Calculated properties

| Compound | Theory | Oxygen surface coverage [ML] |
|---|---|---|
| oxygen on Ru(0001), after 30 L of O2 at 200 K | kinetic Monte Carlo on BEEF-vdW (VASP) | 0.77 |
| oxygen on Mo(110), after 20 L of O2 at 450 K | kinetic Monte Carlo on the mean of r2SCAN and BEEF-vdW | 0.64 |
| O/Ru(1 ML)/Pt(111) (24 L O2 dosed at 350 K) | kinetic Monte Carlo on the mean of r2SCAN and BEEF-vdW | 0.71 |
| oxygen adlayer formed by exposing Pt(111) to 300 langmuirs of O2 at 600 K | kinetic Monte Carlo on r2SCAN (VASP) | 0.15 |